formula  space group  system  functional  remark  result
(100)-oriented orthorhombic RhGe surface  -  slab thickness = 11.3 Å  PBEsol  -  mean nearest-neighbour (NN) spacing 2.448 Å; slab thickness between the outermost nuclei 10.35 Å; shortest interatomic distance d_min 2.420 Å
(11-20)-oriented trigonal Co2NiSi6 surface  P-3m1  slab thickness = 7.5 Å  LDA  -  work function Φ 5.17 eV
orthorhombic ordered In0.75Ga0.25P  Pmm2  Mg at the In position (Mg_In) (site 2 of 2), +1.5% biaxial strain in the (001) plane, 1/12 doping  PBEsol  -  ΔE_sub 0.09 eV
(101)-oriented CuAl2-type Fe2B surface  -  slab thickness = 4.8 Å  MACE-MPA-0 (machine-learned potential)  -  surface energy per unit area 2.75 J m-2
orthorhombic Lu3Pt3InSn2  Amm2  -  LDA (VWN)  -  DOS near E_F (about ±0.4 eV) 0.430 states/eV per atom
monoclinic W2Cr5  C2/m  -  PBEsol  -  softest optical mode frequency at q = 0 (negative if unstable) 102.6 1/cm
GeBiSbTeSe3  -  sheet  PBEsol  doubtful: it includes the strain energy of another functional's geometry  E_mix (reference: GeBiSbTe4 and GeBiSbSe4 sheets of the same type) 7.160 meV per atom
orthorhombic ordered Sn0.5Ge0.5N  Ima2  -  PBEsol  -  mean atomic volume 13.8 Å³ per atom